{"formula": "ScPd4Au3", "sg": "I4/mmm", "case": "(100)-oriented surface, slab thickness = 6.1 Å", "xc": "r²SCAN", "work function [eV]": 4.74}